DFT results

Formula & Space group & Theory & Remark & E$_{form}$ [eV atom⁻¹] \\
\hline
Rb$_2$CaMgSb$_2$ & I4mm, No. 107 & DFT (r2SCAN) & - & -0.9 \\
PbFe$_2$F$_6$ & P$\bar{3}$1m, No. 162 & r2SCAN+rVV10 & doubtful: it includes the strain energy of another functional's geometry & -2.4 \\
BaSr$_2$Hg$_4$ & Immm, No. 71 & AM05 & doubtful: it includes the strain energy of another functional's geometry & -0.5 \\
HfPtO4 & Cmmm & SevenNet-l3i5 (machine-learned potential) & - & -2.0 \\
In$_4$Al$_2$N$_5$Sb & P3m1, No. 156 & MACE-MPA-0 (machine-learned potential) & doubtful: it includes the strain energy of another functional's geometry & -0.3 \\
ordered CuAl$_{0.5}$Ga$_{0.5}$Te$_2$ & Pc, No. 7 & PET-OMat-S (machine-learned potential) & - & -0.3 \\
RuPtP & F$\bar{4}$3m, No. 216 & DFT-PBEsol & - & -0.5 \\
MgTaRu$_2$ & Fm$\bar{3}$m, No. 225 & RPA@r2SCAN & - & -0.3 \\
TaRe3S5Te3 & P3m1 & DFT (LDA) & doubtful: it includes the strain energy of another functional's geometry & -0.4 \\
LuIrAl & P$\bar{6}$2m, No. 189 & PET-OMat-S (machine-learned potential) & - & -1.0 \\
Y$_2$Hf$_2$Ir$_3$ & R$\bar{3}$m, No. 166 & MS2 & doubtful: it includes the strain energy of another functional's geometry & -0.8 \\
CaLa$_2$CoO$_6$ & R$\bar{3}$, No. 148 & GAM & - & -2.1 \\
MnFe$_2$Al & I4/mmm, No. 139 & SevenNet-0 (machine-learned potential) & - & -0.2 \\
Co$_6$HfTiNbSi$_6$ & Fmm2, No. 42 & DFT (r2SCAN) & - & -0.6 \\
BaCa$_2$ScO$_4$F & I4/mcm, No. 140 & SevenNet-0 (machine-learned potential) & - & -3.2 \\
mu-phase Ta$_7$Ni$_6$ & - & hybrid DFT (HSE06) & - & -0.2 \\
TaNb$_2$Co$_8$Al & R3m, No. 160 & DFT-PBEsol & - & -0.3 \\
Zr$_4$FeNiBi$_2$ & Pm, No. 6 & rVV10 & - & -0.3 \\
TaSiC$_2$ & P$\bar{4}$m2, No. 115 & MS2 & doubtful: it includes the strain energy of another functional's geometry & 0.3 \\
PuAu$_5$ & P6/mmm, No. 191 & DFT (LDA) & - & -0.2 \\
MgIn$_2$Se$_4$ & P$\bar{4}$2m, No. 111 & DFT-PBEsol & - & -0.7 \\
NbCo$_3$Al$_2$ & P4/mmm, No. 123 & r2SCAN-L & doubtful: it includes the strain energy of another functional's geometry & -0.4 \\
Nb$_8$Rh & I4/mmm, No. 139 & DFT (r2SCAN) & - & -0.2 \\
NiIn5 & I4/mcm & hybrid DFT (HSE06) & doubtful: it includes the strain energy of another functional's geometry & -0.1 \\